DFT results

the gas-phase dissociation CH3CHF2⁺ → CH3CHF⁺ + F (parent molecule: 1,1-difluoroethane) was studied in ωB97M-V//ωB97X-D3(BJ) (remark: not checked against measurements), where its ΔE_diss(0 K) equals 1.41 eV.

the reaction TaH3Cp2* → TaH2Cp2* + H* on Si-terminated TaSi2(10-12) was studied in rev-vdW-DF2 (remark: it probably has a faster way to split), where its TS Ta···H distance (bond cleavage) equals 2.01 angstrom, its magnitude of the imaginary frequency at the transition state in the rigid-slab approximation equals 53 cm-1, its Bader charge on the adsorbate in the transition state (net) equals -0.07 e and its zero-point energy correction to the forward activation energy equals -0.03 eV.

Within r²SCAN+rVV10, SiH2I2 adsorbed on β-Si3N4(0001) with 6.0 OH and 6.0 NH per nm² (coverage 0.67 per nm², intact) (remark: the surface is metastable, as it has a lower form) is found to have a q_ads (Bader, net) of 0.05 e and a shift in the local vacuum level above the surface upon adsorption of -0.08 eV.

Within harmonic transition-state theory on rev-vdW-DF2, Nb(cyclo[CCHCHCHCH])(CO)₄* → Nb(CO)₄* + cyclo[CCHCHCHCH]* on Si-terminated NbSi₂(10-12) (remark: this method missed its lab check on barriers; the surface itself rearranges) is found to have a log10 k_fwd (s⁻¹) at 200 °C of 4.1, a log10 k_fwd (s⁻¹) at 300 °C of 6.2, a log10 k_fwd (s⁻¹) at 400 °C of 7.6 and a log₁₀(k_−1/s⁻¹), reverse step, per site with θ = 1 for each reacting adsorbate, T = 300 °C of -2.5.

Within dielectric-dependent range-separated hybrid r²SCAN, S_Se defect in a free-standing 2H-WSe₂ monolayer is found to have a preferred charge state when the Fermi level lies at the middle of the band gap of 0.00 e and an only stable charge state of 0.00 e.

The O–C complex (Oᵢ–C_Al) in alpha-Al₂O₃ (charge +2, spin 1/2, about C1 symmetry, nucleus: O with 1 O at 1.40 Å and 3 Al at 1.93 to 2.09 Å, 3.22 Å from the atom with the most spin) was studied in HSE06, where its principal component of A(¹⁷O) with the smallest absolute value equals 1.24 MHz, its principal component of A(¹⁷O) with the second-largest magnitude equals 5.03 MHz, its ¹⁷O A-tensor eigenvalue of largest magnitude equals -18.1 MHz and its A_iso^core(¹⁷O) equals 3.98 MHz.

A C atom (bonded to O and 2 C, and to Si of the surface) of intact adsorbed acetone on Si-terminated bare CoSi₂(111) surface (outermost trilayer Si-Co-Si) (coverage 0.91 × 10¹⁴ cm⁻²) was studied in RPBE ΔSCF on r²SCAN+rVV10 geometries (remark: not checked against measurements; a bond of the surface opens), where its core-level C 1s binding-energy shift (relative to C bonded to O and 2 C in gaseous acetone, after adding the adsorbate-free surface's work function) equals -3.32 eV.

AlH₃I/Cu(111) was studied in r²SCAN+rVV10//rev-vdW-DF2 (remark: the same calculation in rev-vdW-DF2 missed its lab check; a bond is so stretched that an adsorbate may be little more than its pieces; some starts fell apart, so it may be short-lived), where its formation energy relative to Al(s), HI(g) and H₂(g) equals -2.56 eV.